Computed values

## SnSi4C3Ge2 (space group Cm), substitutional Ga on the Si site (Ga_Si) (site 4 of 4), substituted fraction x = 1/12
GFN1-xTB (tight binding) results
DOS within ~0.4 eV of EF: 0.129 states/eV per atom

## Zr10Al6O (space group P-31m), neutral Al interstitial (Al_i), 34-site supercell, all Δμ = 0 relative to the elemental phases
PBE results
defect formation enthalpy ΔHf: 1.3 eV

## Ga2PSb (space group Pmc21)
PBE results
elastic-constant Debye temperature TD: 310.2 K

## (001)-oriented fcc La surface (space group Fm-3m), 5.1 Å thick film
LDA results
work function: 3.0 eV
observed: La (P63/mmc): work function = 3.4 eV